DFT results

monoclinic Ga1 Te5 Y6 (space group C2/m, No. 12), (010) surface, film thickness 19.2 Å
functional: r2SCAN
WF: 2.9 eV

W2Si (space group Fddd), (010) surface, 6.3 Å film
functional: HSE06
WF: 4.2 eV

hexagonal Au5 Y3 (space group P6̄2m, No. 189), (101̄0) surface, film thickness 6.3 Å
functional: r2SCAN+SOC
WF: 3.6 eV

Ni2CuAl (space group I4/mmm), (100) surface, 7.4 Å film
functional: LDA
WF: 5.0 eV

Sc3NiZn2 (space group P4/mmm), (110) surface, 6.8 Å film
functional: r2SCAN
WF: 3.8 eV

Ru2PtAl3 (space group P4/mmm), (101) surface, 5.7 Å film
functional: r2SCAN
WF: 4.0 eV

YCo2AlC (space group Cmcm), (100) surface, 3.8 Å film
functional: r2SCAN
WF: 3.9 eV

AuCu2Zn (space group I4/mmm), (100) surface, 5.6 Å film
functional: HSE06
WF: 4.4 eV

tetragonal Sn1 Ta8 (space group I4/mmm, No. 139), (110) surface, film thickness 13.9 Å
functional: LDA
WF: 4.7 eV

Ca4Ir (space group I41/amd), (001) surface, 8.1 Å film
functional: HSE06
WF: 2.7 eV

Au5 Ta1, (101̄0) slab, t_film ≈ 13 Å, surface ∥ parent {11-20}_hex, Pd replacing the outermost Au
functional: PBEsol
WF: 4.7 eV

InSnBi (space group P3m1), (11-20) surface, 3.4 Å film
functional: HSE06
WF: 4.1 eV